DFT results

Task: estimate the SevenNet-l3i5+D3(BJ) (machine-learned potential) result for a sheet of Bi2Se2Te (two layers, turned 180°, Se over Se).
Answer: binding energy of the two layers 0.214 J/m²

Q: What does revPBE give for WReP2 [Pmm2]?
A: The density of states within about 0.4 eV of the Fermi level is 0.459 states/eV per atom.

Q: What does GGA-PBE give for ordered ZnS$_{0.5}$Te$_{0.25}$Se$_{0.25}$ [P$\bar{4}$m2, no. 115] (superlattice period 1 + 1) (remark: doubtful: it includes the strain energy of another functional's geometry)?
A: The formation energy is -0.7 eV per atom.

Task: estimate the PET-OMat-S (machine-learned potential) result for AgGaSTe [P3m1, no. 156].
Answer: elastic constant C11 72.47 GPa, elastic constant C12 57.32 GPa, elastic constant C13 44.42 GPa, elastic constant C33 84.98 GPa, elastic constant C44 -15.70 GPa and highest zone-centre vibration of the computed cell 217.1 cm⁻¹

Task: estimate the rev-vdW-DF2 result for a sheet of MoTe2 (two layers, parallel, Te over Te).
Answer: binding energy of the two layers 0.211 J/m²

Q: What does LDA give for a two-dimensional crystal of ZrAsBr (180°-twisted bilayer, As-on-As stacking)?
A: The binding energy of the two layers is 0.152 J/m².

Task: estimate the PBEsol+D3(BJ) result for a sheet of In2SeS (remark: doubtful).
Answer: electron affinity 4.2 eV

Task: estimate the LDA result for HfFeNi [Imma, no. 74] (superlattice period 1 + 1).
Answer: magnetic moment 0.5 μB per atom

Task: estimate the PET-MAD-S 1.6 (machine-learned potential) result for Li2Al3Ag3 [Pmmm] (1 + 1 superlattice).
Answer: shear modulus (Hill average) 28.42 GPa, Young's modulus (Hill average) 75.25 GPa, Poisson's ratio (Hill average) 0.324, longitudinal speed of sound in a polycrystal 4.447 km/s, transverse speed of sound in a polycrystal 2.271 km/s and elastic Debye temperature 302.1 K

Task: estimate the MACE-MPA-0 (machine-learned potential) result for Ni$_{7}$Si$_{4}$ [P$\bar{6}$m2, no. 187].
Answer: shear modulus (Hill average) 60.62 GPa, Young's modulus (Hill average) 163.5 GPa, elastic constant C11 298.3 GPa, elastic constant C12 197.8 GPa, elastic constant C13 89.21 GPa and elastic constant C33 287.3 GPa

Q: What does LDA give for a two-dimensional crystal of PtSe$_{2}$ (2L, θ = 180°, Se aligned over a deeper Se atom) (remark: doubtful)?
A: The electron affinity is 4.7 eV.

Task: estimate the r²SCAN result for La$_{6}$LuSc [Pmm2, no. 25] (superlattice period 1 + 1).
Answer: mean distance from Lu to its 12 nearest neighbours 3.677 Å

Task: estimate the rSCAN result for YAlGe [Cmcm, no. 63].
Answer: density of states within about 0.4 eV of the Fermi level 0.271 states/eV per atom

Q: What does MACE-MPA-0 (machine-learned potential) give for Hf$_{2}$PtGa [Pmmm, no. 47]?
A: The volume is 18 Å³ per atom.

Task: estimate the r²SCAN result for a two-dimensional crystal of WSTe (bilayer, 180° twist, S above a hollow site) (remark: doubtful: the gap is so narrow that the bands may be crossed or inverted).
Answer: calculated band gap 0.1 eV

Q: What does MS2 give for a two-dimensional crystal of GaS?
A: The electron affinity is 3.8 eV.